| Compound | Symmetry | System | Theory | Result |
|---|---|---|---|---|
| tungsten molybdenum oxide (W$_3$MoO$_{12}$) | No. 107 | +1% biaxial strain in the (001) plane | PET-OMAD-S (machine-learned potential) | E$_{strain}$ 3.705 meV/atom; average in-plane stress (σ$_{xx}$ + σ$_{yy}$)/2 (tensile > 0) 4.256 GPa |
| tungsten molybdenum sulfide (WMoS$_4$) | - | two-dimensional crystal, +2% uniaxial strain in its plane, at right angles to a shortest lattice vector | MACE-MPA-0 (machine-learned potential) | E$_{strain}$ 5.068 meV/atom; uniaxial membrane stress (negative in compression) 2.711 N/m |
| titanium tin sulfide (TiSnS$_4$) | No. 74 | +0.5% uniaxial strain along [010] | DFT (LDA) | E$_{strain}$ 0.087 meV/atom; axial stress under uniaxial loading (tensile positive) 0.265 GPa |
| HfZrS$_2$Se$_2$ | - | two-dimensional crystal, -2% biaxial strain in its plane | DFT-PBE | E$_{strain}$ 9.183 meV/atom; mean in-plane 2D stress (positive = tensile) -1.915 N/m |